Computed values

trimanganese silicide (space group Pm-3m); TM; DOS within ~0.2 eV of E$_{F}$ 0.970 states/eV per atom; mean magnitude of the group velocity on the Fermi surface 2.047 10⁵ m/s; spin polarisation near the Fermi level 56.53 %; maximum atom-resolved spin moment 1.718 Bohr magnetons [experiment: Mn3Si (DO3, Fm-3m): ordered moment = 1.72 μB (for Mn, B site)]
TiRh$_{4}$Zn$_{2}$Ge (space group P4/mmm); r2SCAN; DOS within ~0.2 eV of E$_{F}$ 0.284 states/eV per atom
YLuSi2O7 (space group C2); LMBJ; hole eff. mass (directional harmonic avg.) 4.292 m₀
BaAl2GeO6 (space group R-3); HSE06; formation energy per atom -2.77 eV/atom
Mg4CuO5 (space group Immm); r2SCAN; spin polarisation near the Fermi level -99.98 %; maximum atom-resolved spin moment 0.634 Bohr magnetons
TaW$_{2}$Ge (space group Ama2); r2SCAN; average volume per atom 15.8 Å3/atom
Au3AgIn3Sb2 (space group I-4m2), -2% biaxial strain in the (110) plane; PBEsol; DOS within ~0.2 eV of E$_{F}$ 0.282 states/eV per atom; mean biaxial stress (tension positive) -1.391 GPa
ordered SrHf$_{0.5}$Ti$_{0.5}$O$_{3}$ (space group P4/mmm), under an applied pressure of 7.5 GPa; PBEsol; photon energy at which the absorption coefficient reaches 10 μm⁻¹ 3.267 eV; spectral reflectance at 589 nm 18.13 %; real part of the complex refractive index at 589 nm 2.483; optical constant k at λ = 589 nm 0.003; real part of the complex refractive index at 193 nm 2.553; optical constant k at λ = 193 nm 0.888